| compound | case | method | remark | result |
|---|---|---|---|---|
| reaction H2* → 2 H* on Ir(111) precovered with 2.5 (MeCp) per nm² | 1.61 nm² cell | optB88-vdW//rev-vdW-DF2 | not checked against measurements | ΔE_rxn (species adsorbed separately) -0.69 eV |
| reaction cyclo[C(CH(CH)(CH2))CCHC(CH3)(O)CCH]* → CH3C(O)CCHC(CCH)CH(CH)CH2* on Ru(10-15) | - | optB88-vdW//rev-vdW-DF2 | not checked against measurements | ΔE_rxn (species adsorbed separately) -0.48 eV |
| the reaction H2* + Cl* → HCl* + H* on Co/Si-terminated CoSi2(110) | - | RPBE//rev-vdW-DF2 | not checked against measurements | ΔE_rxn (species adsorbed separately) 0.85 eV |
| CHCHCHCHCHCO* + O* → CCHCHCHCHCO* + OH* on Rh(111) | - | optB88-vdW//rev-vdW-DF2 | not checked against measurements | ΔE_rxn (species adsorbed separately) 0.08 eV |
| the reaction SiClCH3* → SiCH3* + Cl* on Cu(111) | - | RPBE//rev-vdW-DF2 | not checked against measurements | ΔE_rxn (species adsorbed separately) 0.11 eV |
| amorphous Al2O3 with 7.2 OH per 100 Å² of surface | reaction O-H* + MoO2Cl2 → O-MoO2Cl* + HCl at a full inhibitor layer of trichloro(propyl)silane (bound by Si(nPr)Cl3 + H* → SiC3H7Cl2* + HCl; 2.7 per nm²), 1.11 nm² cell | HSE06-D3(BJ)//r2SCAN+rVV10 | not checked against measurements; one patch of a glass that a learned potential made; the separated products may be too high; the slab has a lower form | ΔE, separated reactants → separated products 0.23 eV |
| Mo (110), bare | reaction [C4H10N]* + MoO2Cl2 → Cl* + [C4H10N]MoO2Cl* at a full inhibitor layer of butylamine (bound by BuNH2 → C4H10N* + ½ H2; 5.9 per nm²), less one molecule per cell,, 1.54 nm² cell | rev-vdW-DF2//r2SCAN+rVV10 | not checked against measurements; other bonds change too | energy change of reaction from isolated reactants to adsorbed products -3.92 eV; ΔE, separated reactants → separated products -0.16 eV |
| bond-breaking step that turns adsorbed AlH2I into adsorbed AlHI plus hydrogen adatom on Al/Ni-terminated NiAl(110) | - | rev-vdW-DF2 | this method puts whole depositions too far uphill | ΔE_rxn (species adsorbed separately) -0.23 eV |